Calculated properties

DFT-r2SCAN run on Ta2O5 (Pmmn), +1.5% biaxial strain in the (001) plane finished: highest Gamma-point phonon wavenumber of the calculated cell = 950.0 1/cm, total energy per atom referenced to zero strain = 9.838 meV per atom, mean biaxial stress (tension positive) = 7.621 GPa
DFT-HSE06 run on ordered CdSe0.6Te0.4 (No. 44) finished: ΔE_f = -0.69 eV per atom
r²SCAN+rVV10 run on ordered PbS0.75Se0.25Te (No. 156) finished: ΔE_f = -0.09 eV per atom
MS2 run on Co6Zn3SiGe2 (No. 65) (remark: doubtful: it includes the strain energy of another functional's geometry) finished: ΔE_mix vs. P4/mmm Co2ZnSi and P4/mmm Co2ZnGe = 7.734 meV per atom
DFT-PBEsol run on ordered Sc0.6In0.2Al0.2N (No. 107) finished: calculated smallest valence-to-conduction band gap at the same k-point = 0.292 eV
DFT-PBEsol run on V2Ni2PtPd (Pmm2), -1.5% biaxial strain in the (100) plane, other dimensions held finished: lowest optical phonon frequency at Γ (imaginary shown as negative) = 83.23 1/cm
DFT-PBEsol run on ScNbW4 (F-43m), on the lattice of ScZrW4 finished: room-temperature resistivity = 12.5 μΩ·cm
DFT-HSE06 run on Rb2CaMgF6 (No. 225) finished: calculated smallest valence-to-conduction band gap at the same k-point = 9.224 eV